DFT results

When the (110) surface of Si2N2O (space group Cmc21) (14.2 Å film) is calculated with PBE, the electron affinity is 3.04 eV.
When the ordered CdS0.5Se0.5(110) surface (space group #123) (5.5 Å slab) is calculated with PBEsol, the electron affinity is 4.66 eV.
When the CaZnO2(11-20) surface (space group #166) (4.8 Å slab) is calculated with r2SCAN, the electron affinity is 2.63 eV.
When the (001) surface plane of stishovite (SiO2) (space group #136) (8.0 Å slab) is calculated with HSE06@PBE, the electron affinity is 3.64 eV. Measurements on SiO2 (phase not stated) find an electron affinity of 0.9 eV.
We ran PBE+U on the (001) surface plane of VO2(R) (5.6 Å slab) and found that its electron affinity is 4.95 eV.
We ran PBEsol on the epsilon-FeSi(001) surface (4.5 Å slab) (remark: doubtful) and found that its electron affinity is 4.67 eV.
We ran LDA on an isolated sheet of gamma-GaSe (3-layer slab) (remark: doubtful) and found that its electron affinity is 4.46 eV. In the lab, GaSe (phase not stated) shows an electron affinity of 3.35 eV.
We ran HSE06 on the (11-20) surface of Ga2AlAs2Sb (space group P3m1) (4.1 Å film) and found that its electron affinity is 3.46 eV.
We ran PBE on the layered hexagonal AlN(0001) surface (6.3 Å slab) and found that its electron affinity is 2.23 eV. As measured, AlN (phase not stated) has an electron affinity of 1.9 eV (clean surface, approximate).
When a (010) film of ZrO2 (about 10 Å thick, with Se for the outermost O) is calculated with PBE, the electron affinity is 4.58 eV.
When the InAlPSb(11-20) surface (space group #160) (8.6 Å slab) is calculated with PBE, the electron affinity is 3.96 eV.
When the (010) surface of SnGeO4 (space group Cmmm) (9.8 Å film) is calculated with PBE+D3(BJ), the electron affinity is 6.29 eV.
When the (001) surface of Pb3Se2Te (space group Immm) (19.8 Å film) is calculated with PBEsol, the electron affinity is 4.25 eV.
We ran HSE06@PBE on the Mg3SSe2(100) surface (space group #119) (6.2 Å slab) and found that its electron affinity is 2.96 eV.
When the ordered Si0.5Sn0.5(110) surface (space group #216) (H-terminated 10.7 Å slab) is calculated with PBEsol, the electron affinity is 3.63 eV.
When an isolated sheet of In2S3 (space group #166) (2-layer slab) is calculated with revPBE+D3, the electron affinity is 5.62 eV.
We ran PBEsol on the hexagonal ZnS(10-10) surface (13.1 Å slab) and found that its electron affinity is 3.73 eV. Experiment gives ZnS (phase not stated) an electron affinity of 3.9 eV (300 K).
We ran PBE+D3(BJ) on an isolated sheet of BiSb3STe5 (space group #8) (2-layer slab) (remark: doubtful) and found that its electron affinity is 4.08 eV.
We ran PBEsol on the (11-20) surface of InGaN2 (space group P3m1) (8.4 Å film) and found that its electron affinity is 4.70 eV.
When the Ag2InAlSe4(100) surface (space group #82) (15.0 Å slab) is calculated with PBEsol, the electron affinity is 5.34 eV.
When the SnGe2SeTe2(11-20) surface (space group #156) (8.4 Å slab) is calculated with PBEsol, the electron affinity is 4.12 eV.
We ran revPBE+D3(BJ) on a neutral S vacancy in a sheet of Al2SeS (36-atom cell) (remark: doubtful) and found that its electron affinity is 4.35 eV.
We ran PBE on the zincblende Si0.5Ge0.5(110) surface (H-terminated 15.8 Å slab) and found that its electron affinity is 3.55 eV.
When an isolated sheet of LiBiCl4 (space group #12) (1L nanosheet) is calculated with HSE06@PBE, the electron affinity is 4.28 eV.
When the ordered Sc0.5Al0.5N(110) surface (space group #123) (6.5 Å slab) is calculated with HSE06, the electron affinity is 2.02 eV.
We ran PBE+D3(BJ) on a sheet of ZrNBr (space group Pmmn) (2 layers) and found that its electron affinity is 4.56 eV.
We ran HSE06@PBE on an isolated sheet of Janus SnSSe (2-layer slab) (remark: doubtful) and found that its electron affinity is 5.37 eV.
When the Li2ClF(110) surface (space group #123) (21.2 Å slab) is calculated with HSE06+D3(BJ), the electron affinity is 1.02 eV.
When the (11-20) surface of GeSi5 (space group P3m1) (7.8 Å film, hydrogen-capped) is calculated with PBE0@PBE, the electron affinity is 2.92 eV.
When the Pb7S6Se(110) surface (space group #12) (8.3 Å slab) is calculated with LDA, the electron affinity is 3.94 eV.
We ran PBE on the CsGaS2-mC16(001) surface (5.5 Å slab) and found that its electron affinity is 2.20 eV.
When the Sn2GeSeTe2(11-20) surface (space group #156) (4.3 Å slab) is calculated with WC, the electron affinity is 3.80 eV.